DFT results

Compound & Space group & System & Functional & Remark & Result \\
\hline
Ti10Ga6C & P-31m, No. 162 & neutral Ti-site vacancy, site 2d at 1/3 2/3 0.5, Ti-rich & DFT (r2SCAN) & - & formation energy without structural relaxation 2.47 eV; change in total magnetization 1.2 μB \\
BiAlO3 & R3m, No. 160 & neutral Bi-site vacancy, Bi-rich & DFT (r2SCAN) & Another defect let the crystal relax to a form that is 3 meV per atom lower, so the crystal is unstable at 0 K, and these numbers are for the undistorted form & formation energy without structural relaxation 8.22 eV \\
La4Si7 & C2/m, No. 12 & neutral Si-site vacancy, site 8j at 0.12 0.25 0.96, Si-rich & DFT (r2SCAN) & - & formation energy without structural relaxation 0.32 eV \\
orthorhombic-I ZrO2 & - & neutral Zr-site vacancy, Zr-rich & DFT (r2SCAN) & - & formation energy without structural relaxation 18.66 eV; change in total magnetization 2 μB \\
Ba2CuGa3Al4 & P-4m2, No. 115 & neutral Cu-site vacancy, Cu-rich & DFT (r2SCAN) & - & formation energy without structural relaxation 0.79 eV; change in total magnetization 0.0 μB \\
GdY7O12 & I212121, No. 24 & neutral O-site vacancy, site 8d at 0.13 0.1 0.14, O-rich & DFT (r2SCAN) & - & formation energy without structural relaxation 7.08 eV; change in total magnetization 0.0 μB \\
MgRuSn4 & I4/mcm & neutral Mg vacancy, Mg-rich & DFT (r2SCAN) & - & formation energy without structural relaxation 0.67 eV; change in total magnetization 0.0 μB \\
α-Ta2C & - & neutral Ta-site vacancy, Ta-rich & DFT (r2SCAN) & - & formation energy without structural relaxation 5.90 eV; change in total magnetization 0.0 μB \\
ordered Ga0.75Al0.25P & I-42m, No. 121 & neutral Al-site vacancy, Al-rich & DFT (r2SCAN) & - & formation energy without structural relaxation 5.28 eV; change in total magnetization 3 μB \\
Ti9SnO20 & C2/m, No. 12 & neutral O-site vacancy, site 4i at 0.06 0 0.25, O-rich & DFT (r2SCAN) & - & formation energy without structural relaxation 5.58 eV; change in total magnetization 0.0 μB \\
eringaite (Ca3Sc2Si3O12) & - & neutral O-site vacancy, O-rich & DFT (r2SCAN) & - & formation energy without structural relaxation 6.71 eV; change in total magnetization 0.0 μB \\
PrCr2B6 & Immm & neutral Pr vacancy, Pr-rich & DFT (r2SCAN) & - & formation energy without structural relaxation 4.10 eV; change in total magnetic moment excluding 4f moments 0.1 μB \\
ErCo2Si2 & I4/mmm & neutral Co vacancy, Co-rich & DFT (r2SCAN) & - & formation energy without structural relaxation 2.08 eV; change in total magnetic moment excluding 4f moments 0.0 μB \\
α-Zr2N2S & - & neutral N-site vacancy, N-rich & DFT (r2SCAN) & - & formation energy without structural relaxation 3.39 eV \\
CaMg2Ni9 & R-3m, No. 166 & neutral Ni-site vacancy, site 6c at 0 0 0.33, Ni-rich & DFT (r2SCAN) & - & formation energy without structural relaxation 0.98 eV; change in total magnetization -0.5 μB \\
Pu5Si3 & I4/mcm, No. 140 & neutral Si-site vacancy, site 4a at 0 0 0.25, Si-rich & DFT (r2SCAN) & Another defect let the crystal relax to a form that is 8 meV per atom lower, so the crystal may be unstable, though in a metal so small a gain may come from the sampling of k-points & formation energy without structural relaxation 1.93 eV; change in total magnetization 2.2 μB \\
SrGaAlSe4 & P4/nbm & neutral Ga vacancy, Ga-rich & r2SCAN+rVV10 & - & formation energy without structural relaxation 4.95 eV; change in total magnetization 1 μB \\
YTa3N6 & P21/m, No. 11 & neutral Y-site vacancy, Y-rich & DFT (r2SCAN) & - & formation energy without structural relaxation 10.34 eV; change in total magnetization 1 μB \\
Pm2Ni3OsGe4 & P-4m2 & neutral Pm vacancy, Pm-rich & DFT (r2SCAN) & - & formation energy without structural relaxation 4.58 eV; change in total magnetic moment excluding 4f moments 0.0 μB \\
Al2AsP & P-4m2 & neutral Al vacancy, Al-rich & DFT (r2SCAN) & - & formation energy without structural relaxation 5.04 eV; change in total magnetization 3 μB \\
3R-NbS2 & R3m, No. 160 & neutral S-site vacancy, site 3a at 0 0 0.42, S-rich & r2SCAN+rVV10 & - & formation energy without structural relaxation 3.27 eV; change in total magnetization 1.9 μB \\
LiEr3Hg2 & Cmmm, No. 65 & neutral Li-site vacancy, Li-rich & DFT (r2SCAN) & - & formation energy without structural relaxation 0.98 eV \\
Sc4PdAg3 & P4/mmm & neutral Pd vacancy, Pd-rich & DFT (r2SCAN) & - & formation energy without structural relaxation 2.42 eV; change in total magnetization 0.0 μB \\
CoSn2 & I4/mcm & neutral Sn vacancy, Sn-rich & DFT (r2SCAN) & - & formation energy without structural relaxation 1.55 eV; change in total magnetization 0.0 μB \\
BaHo2PdO5 & P4/mbm, No. 127 & neutral O-site vacancy, site 8k at 0.36 0.86 0.26, O-rich & DFT (r2SCAN) & - & formation energy without structural relaxation 4.99 eV; change in total magnetic moment excluding 4f moments 0.0 μB \\
ZrSi2 & Pnma, No. 62 & neutral Si-site vacancy, site 4c at 0.17 0.25 0.82, Si-rich & DFT (r2SCAN) & - & formation energy without structural relaxation 1.70 eV; change in total magnetization 0.0 μB \\
YCdInS4 & Imma, No. 74 & neutral In-site vacancy, In-rich & DFT (r2SCAN) & - & formation energy without structural relaxation 6.51 eV; change in total magnetization 1 μB \\
Sr2CdZnO2Se2 & P3m1 & neutral Sr vacancy, site 1b at 1/3 2/3 0.48, Sr-rich & DFT (r2SCAN) & - & formation energy without structural relaxation 9.12 eV \\
LuBiO4 & C2/c, No. 15 & neutral Bi-site vacancy, Bi-rich & DFT (r2SCAN) & - & formation energy without structural relaxation 10.86 eV; change in total magnetization 1 μB \\
ScCu4In & F-43m & neutral In vacancy, In-rich & DFT (r2SCAN) & ends as Cu on In's site beside a vacancy of Cu & formation energy without structural relaxation 3.09 eV; change in total magnetization 0.0 μB \\
Ni2In3 & P-3m1, No. 164 & neutral Ni-site vacancy, Ni-rich & DFT (r2SCAN) & - & formation energy without structural relaxation 0.63 eV; change in total magnetization 0.0 μB \\
CoB & Pnma, No. 62 & neutral Co-site vacancy, Co-rich & DFT (r2SCAN) & - & formation energy without structural relaxation 1.69 eV; change in total magnetization 0.0 μB \\